First-principles data

At the DFT-PBEsol level, a neutral tantalum-site vacancy in Ta2NbB6 (P-31m, #162) (27-atom supercell, referenced to the pure elements) shows a ΔE_f of 1.37 eV.
According to DFT-r2SCAN, a (10-11)-oriented surface of PbHfO3 (R-3, #148) (t_film = 13.9 Å) has an avg. NN distance r_NN of 2.064 Å, a vertical distance between the film's topmost and bottommost nuclei of 13.12 Å and a smallest interatomic separation of 1.955 Å.